Simulation summary

Formula & Symmetry & System & Method & Remark & Result \\
\hline
aluminum selenide (AlSe) & No. 58 & - & r2SCAN & - & median photon energy of the optical transitions 5.504 eV \\
Ga₂Al₄AsBi₅ & No. 156 & +2% isotropic strain within the (112̄0) plane & PBEsol & - & volume per atom 31.0 Å3/atom \\
indium gallium aluminum nitride (InGa₄AlN₆) & No. 143 & - & GFN1-xTB (tight binding) & - & K_0 95 GPa \\
La₂Au₄Zn₂AlGa & No. 21 & [100]–[010] shear strain: +5.4% & PBEsol & - & strain-induced change in total energy 5.727 meV/atom; shear component of the stress tensor 1.665 GPa \\
indium bismuth oxide (In₂BiO₅) & No. 15 & - & PBEsol & - & volume per atom 14.2 Å3/atom \\
zinc copper molybdenum oxide (ZnCuMo₂O₈) & No. 2 & at 16 gigapascals & PBEsol+DMFT & - & theoretical energy band gap 1.75 eV \\
Mg₄Pt₃Al intermetallic & No. 123 & - & AM05 & - & DOS within ~0.2 eV of E_F 0.318 states/eV per atom \\
KNaPo & No. 129 & - & HSE06+BSE & - & median photon energy of the optical transitions 3.630 eV \\
InGeBi & Pnma & on the lattice of InSnBi & r2SCAN & - & DOS within ~0.4 eV of E_F 0.451 states/eV per atom \\
Si₂SO₃ & No. 9 & ordering with P1 symmetry, 54% of pairs unlike & PBEsol & - & volume per atom 16.0 Å3/atom \\
C₁₀H₁₀F₆ClN₂P & No. 12 & - & r2SCAN+D3(BJ) & doubtful & electron effective mass m* 3.39 mₑ \\
V2MoNi & P4/mmm & at 1.5 GPa & HSE12s & - & theoretical energy band gap 0.00 eV \\
titanium selenide (Ti₅Se₄) & No. 87 & at 2.5 gigapascals & r2SCAN & - & cell parameter a 9.597 Å; unit-cell edge length c 3.466 Å; crystal density 5.777 g/cc; avg. NN distance r_NN 2.584 Å; minimum first-shell distance around Se 2.572 Å; longest Se bond length in the first coordination shell 2.679 Å \\
Ge₃Cl₈ & No. 219 & at 2 gigapascals & GW (G₀W₀@PBE) & - & theoretical energy band gap 5.92 eV \\
mercury nickel silicide (Hg₃Ni₄Si) & No. 123 & at 9 gigapascals & GAM & - & DOS within ~0.2 eV of E_F 0.434 states/eV per atom \\
C7H16F3NO3S & P-1 & at 1 GPa & PBEsol+D3(BJ) & - & theoretical energy band gap 6.35 eV \\